Fr5AgPoO2 (No. 123); r²SCAN+rVV10; computed minimum direct energy gap: 0.78 eV; computed Eg^SOC: 0.76 eV; computed direct gap Eg,dir with spin-orbit coupling included: 0.79 eV
RbK2CdCl5 (Immm); hybrid DFT (HSE06); computed minimum direct energy gap: 5.05 eV; computed Eg^SOC: 5.03 eV
Ba2Fe2P2N (No. 12); hybrid DFT (HSE06); computed minimum direct energy gap: 1.29 eV
Ba4Pu3O10 (No. 139); hybrid DFT (HSE06); computed minimum direct energy gap: 3.63 eV
Ce6NiBr10 (No. 2); r²SCAN+rVV10; computed minimum direct energy gap: 0.26 eV
Ba2AcNpO6 (P21/c); hybrid DFT (HSE06); computed minimum direct energy gap: 3.20 eV
Lu6NpO12 (No. 148); DFT (r2SCAN); computed minimum direct energy gap: 2.23 eV; computed Eg^SOC: 1.87 eV
Sm4Ge3S12 (No. 161); hybrid DFT (HSE06) (remark: 4f levels left out); computed minimum direct energy gap: 3.00 eV
rutile iron difluoride (No. 136); hybrid DFT (HSE06); computed minimum direct energy gap: 3.81 eV
Fe2CrTi3(PO4)6 (P1); hybrid DFT (HSE06); computed minimum direct energy gap: 1.54 eV
RbCuPtCl6 (No. 149); hybrid DFT (HSE06); computed minimum direct energy gap: 1.48 eV; computed Eg^SOC: 1.44 eV; computed direct gap Eg,dir with spin-orbit coupling included: 1.49 eV
Rb3InH6 (No. 36); hybrid DFT (HSE06); computed minimum direct energy gap: 3.85 eV; computed Eg^SOC: 3.78 eV